* beta-gallium(III) oxide in C2/m, no. 12, N<sub>i</sub>, N↑ − N↓ equivalent to 0 μB at q = +3 and 1 μB at q = +2, higher-lying local minimum at q = +3: DD-r2SCAN (remark: the same atoms are lower as another defect; the host also self-traps holes; such values missed their lab check) vertical emission energy for recombination of a valence band hole with the defect in charge state +2 0.11 eV, vertical valence-band-to-defect transition energy, initial charge +3 3.49 eV
* diamond cubic Si in Fd-3m, interstitial Tc, net spin 0 μB at charge +1 and 1 μB at charge 0: HISS (remark: such values missed their lab check) vertical photoluminescence energy for electron capture at charge +1 0.59 eV, vertical optical ionization energy, electron to the conduction band, initial charge state 0 0.63 eV, vertical emission energy for recombination of a valence band hole with the defect in charge state 0 0.79 eV, vertical valence-band-to-defect transition energy, initial charge +1 0.83 eV
* wurtzite AlN in P63mc, interstitial C, net spin 1 μB at charge -1 and 0 μB at charge -2, in a metastable form at charge -2: DD-r2SCAN (remark: such values missed their lab check) vertical photoluminescence energy for electron capture at charge -1 0.27 eV, vertical optical ionization energy, electron to the conduction band, initial charge state -2 2.47 eV, vertical emission energy for recombination of a valence band hole with the defect in charge state -2 4.18 eV, vertical valence-band-to-defect transition energy, initial charge -1 6.38 eV
* β-silicon nitride in P6<sub>3</sub>/m, no. 176, Si<sub>N</sub>-V<sub>N</sub> associate, N sites: CN = 3 to Si, d<sub>avg</sub> = 1.73 Å, and CN = 3 to Si, d<sub>avg</sub> = 1.74 Å, M = 1 μB (q = +1), 0 μB (q = 0), metastable at q = +1: r2SCAN (remark: such energies were too low in their lab check) vertical photoluminescence energy for electron capture at charge +1 3.14 eV, vertical optical ionization energy, electron to the conduction band, initial charge state 0 4.78 eV, vertical emission energy for recombination of a valence band hole with the defect in charge state 0 0.21 eV, vertical valence-band-to-defect transition energy, initial charge +1 1.85 eV
* monoclinic hafnia, C<sub>i</sub>, net magnetization 1 μB (q = +1), 0 μB (q = 0): r2SCAN (remark: such energies were too low in their lab check) vertical photoluminescence energy for electron capture at charge +1 0.27 eV, vertical optical ionization energy, electron to the conduction band, initial charge state 0 3.17 eV
* wurtzite GaN in P63mc, interstitial F, net spin 1 μB at charge 0 and 0 μB at charge -1: HSE06 (remark: one charge is never the lowest (negative U); such energies were too low in their lab check) vertical photoluminescence energy for electron capture at charge 0 0.56 eV, vertical valence-band-to-defect transition energy, initial charge 0 2.66 eV
* α-quartz SiO2 in P3221, B on Si's site next to interstitial H, net spin 1 μB at charge +1 and 0 μB at charge 0: HSE06 (remark: such energies were too low in their lab check) vertical photoluminescence energy for electron capture at charge +1 5.95 eV, vertical valence-band-to-defect transition energy, initial charge +1 1.88 eV
* alpha-aluminum oxide, P<sub>O</sub>, N↑ − N↓ equivalent to 1 μB at q = +2 and 0 μB at q = +1, higher-lying local minimum at q = +1: r2SCAN (remark: one charge is never the lowest (negative U); such energies were too low in their lab check) vertical photoluminescence energy for electron capture at charge +2 3.59 eV, vertical optical ionization energy, electron to the conduction band, initial charge state +1 6.42 eV, vertical emission energy for recombination of a valence band hole with the defect in charge state +1 0.73 eV, vertical valence-band-to-defect transition energy, initial charge +2 3.56 eV
* baddeleyite (zirconium dioxide), Ru<sub>Zr</sub>, net magnetization 0 μB (q = -2), 1 μB (q = -3): HSE06 (remark: a lower electronic state was found; one charge is never the lowest (negative U); the host also self-traps holes; such energies were too low in their lab check) vertical emission energy for recombination of a valence band hole with the defect in charge state -3 2.60 eV
* IGZO in P2/m, no. 10, Re<sub>Ga</sub>, ordered cation arrangement, net magnetization 1 μB (q = +3), 2 μB (q = +2): HISS (remark: such values missed their lab check) vertical photoluminescence energy for electron capture at charge +3 1.45 eV, vertical optical ionization energy, electron to the conduction band, initial charge state +2 3.69 eV, vertical emission energy for recombination of a valence band hole with the defect in charge state +2 0.36 eV, vertical valence-band-to-defect transition energy, initial charge +3 2.59 eV
* 4H-SiC in P63mc, In on Si's site, on the hexagonal site of Si, net spin 1 μB at charge 0 and 0 μB at charge -1: HSE06 (remark: such energies were too low in their lab check) vertical photoluminescence energy for electron capture at charge 0 2.44 eV, vertical optical ionization energy, electron to the conduction band, initial charge state -1 2.98 eV, vertical emission energy for recombination of a valence band hole with the defect in charge state -1 0.16 eV, vertical valence-band-to-defect transition energy, initial charge 0 0.70 eV
* zinc-blende SiGe in F-43m, Mn on Si's site, an ordered alloy, net spin 2 μB at charge +1 and 3 μB at charge 0: HSE06 (remark: may be a broken-symmetry spin state; such energies were too low in their lab check) vertical photoluminescence energy for electron capture at charge +1 0.94 eV, vertical optical ionization energy, electron to the conduction band, initial charge state 0 1.09 eV, vertical valence-band-to-defect transition energy, initial charge +1 0.15 eV
* cubic yttria in Ia-3, no. 206, V<sub>O</sub>, net magnetization 0 μB (q = +2), 1 μB (q = +1): r2SCAN (remark: the host also self-traps holes; such energies were too low in their lab check) vertical emission energy for recombination of a valence band hole with the defect in charge state +1 1.30 eV, vertical valence-band-to-defect transition energy, initial charge +2 3.24 eV
* diamond-cubic germanium, N<sub>Ge</sub>, N↑ − N↓ equivalent to 1 μB at q = 0 and 0 μB at q = -1, higher-lying local minimum at q = 0: DD-r2SCAN (remark: such values missed their lab check) vertical photoluminescence energy for electron capture at charge 0 0.13 eV, vertical valence-band-to-defect transition energy, initial charge 0 0.57 eV
* periclase (magnesium oxide), P<sub>O</sub>, net magnetization 1 μB (q = +4), 0 μB (q = +3): DD-r2SCAN (remark: it has rearranged away from the named sites; one charge is never the lowest (negative U); an unsure charge correction; such values missed their lab check) vertical photoluminescence energy for electron capture at charge +4 4.89 eV, vertical optical ionization energy, electron to the conduction band, initial charge state +3 7.56 eV, vertical emission energy for recombination of a valence band hole with the defect in charge state +3 1.07 eV, vertical valence-band-to-defect transition energy, initial charge +4 3.74 eV
* zinc-blende indium phosphide in F-43m, no. 216, Ir<sub>In</sub>, net magnetization 1 μB (q = +1), 2 μB (q = 0): r2SCAN (remark: the spin is unsure; such energies were too low in their lab check) vertical photoluminescence energy for electron capture at charge +1 0.32 eV, vertical optical ionization energy, electron to the conduction band, initial charge state 0 0.61 eV, vertical emission energy for recombination of a valence band hole with the defect in charge state 0 0.42 eV, vertical valence-band-to-defect transition energy, initial charge +1 0.71 eV